First-principles data

hydroxylated m-HfO2(-111) slab with 2.3 singly coordinated and 2.3 bridge-bonded OH groups per nm² of surface, surface O atom (bonded to 3 Hf, and to Hf of the adsorbate; 1.2 Å below the adsorbate-free surface's top heavy atom) beside the adsorbed product of the step O-Hf(NEtMe)3* + O3 → O-Hf(NEtMe)2(NMeCHMe-OOOH)* (earlier: Hf(NEtMe)4 binds at O-H and loses NEtMe as HNEtMe), coverage = 0.76/nm2 by HSE06 ΔSCF on r2SCAN+rVV10 geometries (remark: its lab check passed, but had no case like this; the product may have lower forms) → E_B(O 1s) (adsorbate-free surface E_vac = 0, calibrated to one experimental line) 535.23 eV, O 1s chemical shift referenced to the substrate's own O 1s line 0.04 eV
(101) surface of α-cristobalite SiO2 with a single-silanol density of 4.9 nm⁻², surface O atom (bonded to Si, and to Hf of the adsorbate; 0.4 Å below the adsorbate-free surface's top heavy atom) beside the adsorbed product of the step O-Hf(NEtMe)3* + O3 → O-Hf(NEtMe)2(NMeCHMe-OOOH)* (earlier: Hf(NEtMe)4 binds at O-H and loses NEtMe as HNEtMe), coverage = 0.61/nm2 by PBEsol ΔSCF on r2SCAN+rVV10 geometries (remark: its lab check passed, but had no case like this; the product may have lower forms) → E_B(O 1s) (adsorbate-free surface E_vac = 0, calibrated to one experimental line) 536.39 eV, O 1s chemical shift referenced to the substrate's own O 1s line -1.55 eV
amorphous Al2O3 with a surface OH density of 7.2 nm⁻², surface O atom (bonded to H and Al; accepting an H bond from O; 0.5 Å below the surface's top heavy atom) by r2SCAN ΔSCF on r2SCAN+rVV10 geometries (remark: one small patch, and a learned potential made the glass; the surface is metastable, as it has a lower form) → oxygen 1s ionisation energy referred to the vacuum level and calibrated against one measured line 537.19 eV, O 1s chemical shift referenced to the substrate's own O 1s line 1.16 eV, initial-state term of ΔE_B(O 1s) relative to the substrate line 0.16 eV, core-hole screening contribution to the O 1s BE shift relative to the substrate signal 1.00 eV